First-principles data

formula	space group	system	theory	remark	Fermi-contact hyperfine coupling a for silicon-29 [MHz]	anisotropic ²⁹Si hyperfine constant b (A∥ = a + 2b) [MHz]
diamond cubic Si	-	substitutional tungsten, charge -1, spin 1/2, about D2d symmetry, nucleus: Si with 4 Si at 2.35 to 2.36 Å, 3.87 Å from the atom with the most spin, mean of 4 alike	HSE06 hybrid DFT	the isotropic part lacks core polarization	-41.3	-2.15
4H-SiC	P6₃mc, #186	osmium incorporated on the silicon sublattice, 4H polytype, charge -1, spin 1/2, on the hexagonal site of Si, about Cs symmetry, nucleus: Si with 4 C at 1.85 to 1.90 Å, 3.09 Å from the atom with the most spin, mean of 2 alike	DD-PBE0 on HSE06 geometries	the isotropic part lacks core polarization	-19.2	-1.40
Si2N2O	Cmc21	Co on Si's site, charge -1, spin 2, about C1 symmetry, nucleus: Si with 1 O at 1.63 Å and 3 N at 1.68 to 1.74 Å, 2.96 Å from the atom with the most spin	HSE06 hybrid DFT	the isotropic part lacks core polarization	-1.15	-0.44
alpha-quartz SiO₂	P3₂21, #154	complex formed by sodium at an interstitial site and aluminum incorporated on the silicon sublattice, charge +1, spin 1/2, about C1 symmetry, nucleus: Si with 4 O at 1.60 to 1.62 Å, 3.57 Å from the atom with the most spin	DD-PBE0 on HSE06 geometries	HSE06, which gave the structure, may spread the hole too far; the isotropic part lacks core polarization	7.80	-0.29
β-Si₃N₄	-	mercury incorporated on the silicon sublattice, charge 0, spin 1, about Cs symmetry, nucleus: Si with 4 N at 1.71 to 1.74 Å, 4.19 Å from the atom with the most spin, mean of 2 alike	PBEsol on HSE06 geometries	the isotropic part lacks core polarization	6.90	-0.29
zinc-blende SiGe	-	nickel incorporated on the silicon sublattice, an ordered alloy, charge +1, spin 1/2, about C3v symmetry, nucleus: Si with 4 Ge at 2.40 Å, 7.86 Å from the atom with the most spin, mean of 3 alike	DD-PBE0 on HSE06 geometries	sensitive to the k-mesh; rough, as it's sensitive to the k-mesh; the isotropic part lacks core polarization	-2.54	-1.18
HfSiO₄	I4₁/amd, #141	complex formed by an oxygen-site vacancy and yttrium incorporated on the hafnium sublattice, charge 0, spin 1/2, about Cs symmetry, nucleus: Si with 3 O at 1.61 to 1.62 Å, with the most spin	HSE06 hybrid DFT	this charge is never the stable one; the isotropic part lacks core polarization	-554	-43.9